uncovered (10-10) surface of hexagonal wurtzite-type ZnO, ordered monolayer of the phosphonic acid C12H11O3P (R-PO(OH)2 → RPO3H* + H*, R = biphenyl-4-yl, H* on a surface anion) / r2SCAN+rVV10 on rev-vdW-DF2 geometries (remark: this kind of calculation missed its lab check; at one density or more, protons moved, so the layer isn't quite the equation's product) / grafting density giving the lowest per-molecule energy (of 2.39, 2.98 and 3.98) 2.39 molecules/nm²
clean Rh(111), ordered monolayer of the carboxylic acid C7HF5O2 (R-COOH → RCOO* + ½ H2, R = pentafluorophenyl) / r2SCAN+rVV10 on rev-vdW-DF2 geometries (remark: this kind of calculation missed its lab check) / grafting density giving the lowest per-molecule energy (of 2.68, 3.22 and 4.02) 4.02 molecules/nm²
clean NiAl(110) surface, ordered monolayer of the thiol C4H10S (R-SH → RS* + ½ H2, R = butyl) / BEEF-vdW on rev-vdW-DF2 geometries (remark: this kind of calculation missed its lab check) / packing density with the lower energy per molecule (3.46 vs. 4.33) 4.33 molecules/nm²
clean AlN(10-10) surface, ordered monolayer of the phosphonic acid C6H2F5O3P (R-PO(OH)2 → RPO3H* + H*, R = pentafluorophenyl, H* on a surface anion) / rev-vdW-DF2 (remark: this kind of calculation missed its lab check; at one density or more, protons moved, so the layer isn't quite the equation's product; at one density or more, the molecules pull a cation off the surface, and may etch it) / grafting density giving the lowest per-molecule energy (of 2.59, 3.24 and 4.32) 3.24 molecules/nm²
bare monoclinic ZrO₂(-111) substrate, ordered monolayer of the sulfonic acid C6H6O3S (R-SO3H → RSO3* + H*, R = phenyl, H* on a surface anion) / rev-vdW-DF2 (remark: this kind of calculation missed its lab check) / packing density with the lower energy per molecule (2.25 vs. 4.51) 2.25 molecules/nm²
bare Ir(111), ordered monolayer of the carboxylic acid C8H8O2 (R-COOH → RCOO* + ½ H2, R = benzyl) / optB88-vdW on rev-vdW-DF2 geometries (remark: this kind of calculation missed its lab check) / grafting density giving the lowest per-molecule energy (of 3.93, 4.49 and 5.24) 3.93 molecules/nm²
bare monoclinic HfO₂(001) substrate, ordered monolayer of the carboxylic acid C13H10O2 (R-COOH → RCOO* + H*, R = biphenyl-4-yl, H* on a surface anion) / r2SCAN+rVV10 on rev-vdW-DF2 geometries (remark: this kind of calculation missed its lab check; at one density or more, includes a rearrangement of the surface) / packing density with the lower energy per molecule (2.53 vs. 3.79) 2.53 molecules/nm²
clean Au(111), ordered monolayer of the alkyne C6H10 (R-C≡CH → RCC* + ½ H2, R = butyl) / BEEF-vdW on rev-vdW-DF2 geometries (remark: this kind of calculation missed its lab check; without the herringbone reconstruction) / grafting density giving the lowest per-molecule energy (of 3.92, 4.58 and 5.49) 3.92 molecules/nm²
bare tetragonal SrTiO3(001), SrO-ended, ordered monolayer of the phosphonic acid C18H39O3P (R-PO(OH)2 → RPO3H* + H*, R = octadecyl, H* on a surface anion) / rev-vdW-DF2 (remark: this kind of calculation missed its lab check; at one density or more, protons moved, so the layer isn't quite the equation's product; at one density or more, includes a rearrangement of the surface) / grafting density giving the lowest per-molecule energy (of 2.2, 3.3 and 4.95) 2.20 molecules/nm²
bare SnO₂(110) in the rutile structure, ordered monolayer of the carboxylic acid C5H10O2 (R-COOH → RCOO* + H*, R = butyl, H* on a surface anion) / optB88-vdW on rev-vdW-DF2 geometries (remark: this kind of calculation missed its lab check; sensitive to the slab's thickness; at one density or more, not every molecule is bonded to the surface; at one density or more, protons moved, so the layer isn't quite the equation's product) / grafting density giving the lowest per-molecule energy (of 2.33, 3.11 and 4.66) 2.33 molecules/nm²
bare Al(111), ordered monolayer of the phosphonic acid C18H39O3P (R-PO(OH)2 → RPO3H* + ½ H2, R = octadecyl) / BEEF-vdW on rev-vdW-DF2 geometries (remark: this kind of calculation missed its lab check) / grafting density giving the lowest per-molecule energy (of 3.63, 4.15 and 4.84) 3.63 molecules/nm²
clean RuO₂(110) surface, ordered monolayer of the sulfonic acid C4H10O3S (R-SO3H → RSO3* + H*, R = butyl, H* on a surface anion) / BEEF-vdW on rev-vdW-DF2 geometries (remark: this kind of calculation missed its lab check; r2SCAN+rVV10's magnetism here may be an artefact; at one density or more, not every molecule is bonded to the surface; at one density or more, without spin, though the layer may be magnetic) / grafting density giving the lowest per-molecule energy (of 2.55, 3.4 and 5.1) 2.55 molecules/nm²
clean Pt(111), ordered monolayer of the thiol C7H8S (R-SH → RS* + ½ H2, R = benzyl) / r2SCAN+rVV10 on rev-vdW-DF2 geometries (remark: this kind of calculation missed its lab check) / grafting density giving the lowest per-molecule energy (of 3.75, 4.28 and 5) 3.75 molecules/nm²
clean GaN(10-10) surface, ordered monolayer of the phosphonic acid C11H25O4P (R-PO(OH)2 → RPO3H* + H*, R = 11-hydroxyundecyl, H* on a surface anion) / optB88-vdW on rev-vdW-DF2 geometries (remark: this kind of calculation missed its lab check; at one density or more, protons moved, so the layer isn't quite the equation's product) / grafting density giving the lowest per-molecule energy (of 2.43, 3.04 and 4.06) 3.04 molecules/nm²
clean h-La₂O₃(0001) surface, ordered monolayer of the amine C6H7N (R-NH2 → RNH2*, R = phenyl) / r2SCAN+rVV10 on rev-vdW-DF2 geometries (remark: this kind of calculation missed its lab check) / grafting density giving the lowest per-molecule energy (of 2.99, 3.74 and 4.99) 2.99 molecules/nm²